compound	space group	theory	lattice parameter a [Å]	unit cell dimension c [Å]	crystallographic density D<sub>x</sub> [g/cm^3]	mean NN distance [Å]	mean interatomic distance between tellurium and its 6 nearest neighbouring atoms [Å]
tetragonal Pb<sub>2</sub>SnSe<sub>2</sub>Te	I4mm	DFT-PBEsol	4.379	18.51	7.660	3.013	3.126